DFT results

We ran r2SCAN+U on LiCuMnTeO6 (P1) and found that its crystal density is 5.39 g cm⁻³.
We ran PBE on intermetallic Cs3TlSn4 (R3m) and found that its crystal density is 4.20 g cm⁻³, its energy above the convex hull of competing phases is 65 meV/atom and its atomisation energy per atom is 2.30 eV atom⁻¹.
Measurements on SrB6 (Pm-3m) find a density of 3.39 g/cm³. We ran PBE on strontium hexaboride (SrB6) (Pm-3m) and found that its crystal density is 3.42 g cm⁻³, its energy above the convex hull of competing phases is -229 meV/atom, its atomisation energy per atom is 6.04 eV atom⁻¹ and its density of states at the Fermi level is 0.02 per eV per atom.
We ran r2SCAN on DyMn6Ge6 (dysprosium manganese germanide) (P6/mmm) and found that its crystal density is 8.15 g cm⁻³, its energy above the convex hull of competing phases is 29 meV/atom and its density of states at the Fermi level is 0.25 per eV per atom.